Calculated properties

Compound & Symmetry & System & Method & Remark & Result \\
\hline
Ta–ligand bond scission (Ta(N(CH₃)₂)(NH₃)* → Ta(NH₃)* + N(CH₃)₂*) on the N termination of ε-TaN(101̄1) & - & - & harmonic transition-state theory on r2SCAN+rVV10//rev-vdW-DF2 & the same calculation in rev-vdW-DF2 missed its lab check on barriers & log10(k_1/s⁻¹), forward step, T = 200 °C 2.7; log10(k_1/s⁻¹), forward step, T = 300 °C 4.4; log10(k_1/s⁻¹), forward step, T = 400 °C 5.7; lg(k_rev/s⁻¹) at 300 °C, site-normalised, unit coverages 5.7 \\
amorphous carbon-doped silicon oxide (SiCOH) with a methyl/Si molar ratio of unity (represented by Si₂₂C₂₂O₃₃H₆₆) & - & reaction Si-O + HCl → Si-Cl + H-O of one molecule with one Si-O bond, for one representative 1.63 Å Si–O bond, attacked Si coordinated by 3 O and 1 C, leaving O by 2 Si, Si–O–Si angle 145° & r2SCAN on r2SCAN+rVV10 geometries & not checked against measurements; the glass is a bond-switching model & reactant complex energy with respect to the isolated molecule and the empty glass -0.28 eV \\
wurtzite-type Al₀.₆₇Sc₀.₃₃N with lanthanum substituted on 8.33% of the cation sites & - & (0001) epitaxial film, -1% biaxial strain, alloy modeled by one Al₂₈Sc₁₆La₄N₄₈ SQS, polarization reversal of 48 formula units along the lowest path found without constraints & DFT-LDA & not checked against measurements & energy barrier for polarization reversal 62.9 meV per formula unit \\
Ti & P63/mmc & close-packed steps (A and B in turn) on the (0001) surface, unreconstructed, one layer high, from the vicinal (01-16) surface with terraces 7.5 Å wide, mean of two alternating steps & LDA on rescaled PBEsol geometries & the same calculation in r2SCAN+rVV10 missed its lab check & step energy per repeat unit along the edge 265 meV; E_step per unit length 92.4 meV/Å \\
a free-standing (100) film of 6 cation layers cut from polar orthorhombic (Pca21) Hf0.5Zr0.5O2 & - & polar axis c, Hf and Zr in alternate planes, with 2 H2O taken up on each face per 26 Å² cell & r2SCAN+rVV10 & this method missed its lab check & specific surface energy (mean of both faces, relative to the crystal and free H2O at 0 K) -0.05 J m⁻²; adsorption energy per H₂O relative to the bare film (negative if favorable) -1.535 eV \\
the reaction cyclo[CH2CHCHCHCHCH]* → C6H6* + H* on tetragonal WSi2(112) & - & - & non-spin-polarized r2SCAN+rVV10//rev-vdW-DF2 in VASP & the same calculation in rev-vdW-DF2 missed its lab check; these minima needn't be the lowest & forward barrier height from the neighbouring reactant-side minimum to the transition state 0.283 eV; reverse barrier from the local minimum just after the transition state 0.616 eV \\
amorphous In-Ga-Zn oxide (In:Ga:Zn = 5:1:6) & - & O atom (bonded to 4 In; 3.41 Å from the defect) at an O vacancy (charge 0; the missing O was bonded to 3 In and 1 Zn; nearest metals In at 1.5 Å, Zn at 1.8 Å, In at 2.3 Å, In at 2.9 Å and Zn at 3.3 Å) & HSE06 on r2SCAN geometries & such values missed their lab check; a learned potential made the glass & C_Q(¹⁷O) -1.72 MHz \\
β-Si₃N₄(0001) substrate with reactive-site densities of 6.0 NH₂/nm² and 6.0 NH/nm² & - & reaction N-H* + SiH3(NiPr2) → N-SiH3* + HNiPr2 (first ligand exchange), cell cross-section 1.50 nm² parallel to the surface & r2SCAN+rVV10 & not checked against measurements & adsorption energy before reaction, E(adsorbed) − E(separated) -0.54 eV; reaction energy from separated reactants to separated products -0.43 eV; energy of the adsorbed products relative to the separated reactants, before desorption -0.69 eV; E_des of the gaseous product 0.26 eV \\